| formula | space group | functional | volume [Å³ per atom] |
|---|---|---|---|
| Cu₂Se₄SnTl₂ | C2/m | SevenNet-0 (machine-learned potential) | 25 |